First-principles data

Compound & Symmetry & Case & Theory & Total magnetic moment per cell [Bohr magnetons] & Largest atomic spin magnetic moment [Bohr magnetons] \\
\hline
NbAs2 & C2/m & Cr substituting for Nb, 6.25% Cr & TM & 1.001 & 1.701 \\